At the SevenNet-l3i5 (machine-learned potential) level, MgScZr2 in Pmm2 shows an average volume per atom of 23.3 Å³ per atom.

According to r2SCAN+rVV10, In3Al2P3Sb2 in R3m, No. 160 (remark: doubtful: it includes the strain energy of another functional's geometry) has a formation energy per atom of -0.29 eV atom⁻¹.

At the hybrid DFT (HSE06) level, V5Ge in Cmmm, No. 65 (same cell size and shape as Nb5Ge) shows a DOS within ~0.2 eV of E_F of 0.683 states/eV per atom.

At the DFT (PBEsol) level, Ag3BiS4 in I-42m shows a softest optical mode frequency at q = 0 (negative if unstable) of 42.25 cm-1.

According to DFT (PBEsol), SrCuSn2Si in I4mm has a single-crystal elastic constant C33 of 107.6 GPa, a single-crystal elastic constant C44 of 41.58 GPa, a VRH Poisson's ratio of 0.302, a polycrystalline longitudinal sound velocity of 4.134 km/s, an aggregate shear-wave velocity V_S of 2.201 km/s and a Debye temperature Θ_D from the average sound velocity of 259.7 K.

At the r2SCAN+rVV10 level, MgCdCo2O4 in R3m (remark: not the ground state) shows a DOS within ~0.2 eV of E_F of 0.258 states/eV per atom, a near-E_F spin polarization of -94.09 % and a max. atomic spin moment m_s of 2.524 μB.

According to PET-MAD-S 1.6 (machine-learned potential), MoPt in Pmma (-0.5% uniaxial strain along [001]) has a softest optical mode frequency at q = 0 (negative if unstable) of 92.27 cm-1.

At the r2SCAN+D3(BJ)-ATM+SOC level, Y2CSe in R-3m, No. 166 shows an average volume per atom of 20.0 Å³ per atom.

At the DFT (PBEsol) level, BaCa2Al in P4/mmm, No. 123 shows a single-crystal elastic constant C13 of 12.39 GPa, a single-crystal elastic constant C33 of 33.74 GPa, a single-crystal elastic constant C44 of 13.26 GPa, a free-carrier plasma energy averaged over all directions of 3.560 eV, a Drude plasma frequency for light polarized in the basal plane of 3.792 eV and a c-axis Drude plasma frequency of 3.042 eV.

At the DFT (r2SCAN) level, β1-Cu3Al in Fm-3m (-1% biaxial strain in the (111) plane) shows an a of 5.753 angstrom, a mass per unit volume of 7.593 g/cm3, a nearest-neighbor distance averaged over all atoms of 2.483 angstrom, a shortest Cu–neighbor distance in the first coordination shell of 2.483 angstrom, a distance from Cu to its farthest first-shell neighbor of 2.516 angstrom and a strain perpendicular to the (111) plane of 0.470 %. Experimentally, unstrained Cu3Al (β1, Fm-3m) has a = 5.84 Å (unstable phase, about 300 C).

At the DFT-LDA level, Sc3IrRuTl in I4/mmm, No. 139 shows an average volume per atom of 17.7 Å³ per atom.

According to hybrid DFT (HSE06), Cs4AuBr3 in Cmmm has a calculated lowest direct band-gap energy E_dir of 4.066 eV.